Compound; Case; Method; Remark; Quadrupolar coupling constant of ⁹¹Zr [MHz]; Integrated spin magnetization in the atom's Voronoi volume [electrons]
baddeleyite (zirconia); complex formed by hafnium replacing zirconium and interstitial oxygen, charge +1, spin 1/2, about C1 symmetry, nucleus: Zr with 7 O at 2.07 to 2.27 Å, 3.23 Å from the atom with the most spin; DD-PBE0 on HSE06 geometries; this charge is never the stable one; -14.7; -0.002